- TlK3F6 [#14], gap: G0W0: G0W0 from r2SCAN calculated minimum direct G0W0 band gap without excitonic effects 7.91 eV
- MoKF7 [#146], gap: G0W0: G0W0 from r2SCAN calculated minimum direct G0W0 band gap without excitonic effects 7.09 eV
- MoO3-II [P21/m]: G0W0 from r2SCAN calculated minimum direct G0W0 band gap without excitonic effects 4.61 eV
- BaSbO3 [#225]: G0W0 from r2SCAN calculated minimum direct G0W0 band gap without excitonic effects 3.03 eV
- Ca7Ge4Cl28 [#2], gap: G0W0: G0W0 from r2SCAN calculated minimum direct G0W0 band gap without excitonic effects 6.89 eV
- CaAlGeCl7 [P3], gap: G0W0: G0W0 from r2SCAN calculated minimum direct G0W0 band gap without excitonic effects 7.71 eV
- HfTiO4 [I-4m2], gap: G0W0: G0W0 from r2SCAN calculated minimum direct G0W0 band gap without excitonic effects 4.33 eV
- TiTe2O6 [#14], gap: G0W0: G0W0 from r2SCAN calculated minimum direct G0W0 band gap without excitonic effects 5.25 eV